DFT results

hexagonal Ti3Ir3GeSi2 (P-62m, #189)
functional: WC
density of states within about 0.2 eV of the Fermi level: 0.678 states/eV per atom

trigonal TaSi2C2Sn (P3m1, #156)
functional: LDA
density of states within about 0.2 eV of the Fermi level: 0.532 states/eV per atom

hexagonal WN (P63/mmc, #194)
functional: revPBE
density of states within about 0.2 eV of the Fermi level: 0.304 states/eV per atom

orthorhombic ordered Ta0.5Nb0.5N (Pmm2, #25), +3% [100]/[001] shear strain
functional: r2SCAN
density of states within about 0.2 eV of the Fermi level: 0.045 states/eV per atom

trigonal NbS2 (P-3m1, #164)
functional: vdW-DF-cx
density of states within about 0.2 eV of the Fermi level: 0.556 states/eV per atom
mean Fermi velocity: 4.734 10⁵ m/s
shear modulus (Hill average): 40.73 GPa
Young's modulus (Hill average): 96.90 GPa
elastic constant C11: 173.3 GPa
elastic constant C12: 35.42 GPa

RuNbO4 (Cmmm), +1.5% shear strain between [001] and [010]
functional: AM05
density of states within about 0.2 eV of the Fermi level: 0.632 states/eV per atom
spin polarisation near the Fermi level: -39.58 %
largest spin moment on one atom: 0.504 μB

NbP (P-6m2), on the lattice of MoP
functional: revPBE
density of states within about 0.2 eV of the Fermi level: 0.290 states/eV per atom
mean Fermi velocity: 3.676 10⁵ m/s

alpha-MnTe (P63/mmc, #194), -3% biaxial strain in (0001), no Poisson relaxation
functional: PBE+rVV10L
remark: doubtful
density of states within about 0.2 eV of the Fermi level: 0.259 states/eV per atom

B2 CoAl (Pm-3m, #221)
functional: revPBE
density of states within about 0.2 eV of the Fermi level: 0.402 states/eV per atom

tetragonal HfTi2N3 (I4/mmm, #139)
functional: PBEsol
density of states within about 0.2 eV of the Fermi level: 0.361 states/eV per atom

VTa3Si4 (Pmm2), on the lattice of HfTa3Si4
functional: PBE
density of states within about 0.2 eV of the Fermi level: 0.463 states/eV per atom

cubic Ru2Cu (Fm-3m, #225), with the lattice vectors of Al2Cu
functional: PBE
density of states within about 0.2 eV of the Fermi level: 1.749 states/eV per atom
mean Fermi velocity: 3.128 10⁵ m/s

RuNbN2 (P4/mmm)
functional: SCAN
density of states within about 0.2 eV of the Fermi level: 0.287 states/eV per atom
mean Fermi velocity: 6.236 10⁵ m/s

monoclinic ordered Hf0.25Zr0.75Si (Pm, #6)
functional: PBE
density of states within about 0.2 eV of the Fermi level: 0.244 states/eV per atom

rhombohedral PdNiSi4 (R-3m, #166), pressurized to 2.5 GPa
functional: PBE
density of states within about 0.2 eV of the Fermi level: 0.340 states/eV per atom

tetragonal Ti2HgN2 (P4mm, #99), pressurized to 10 GPa
functional: PBE
density of states within about 0.2 eV of the Fermi level: 0.425 states/eV per atom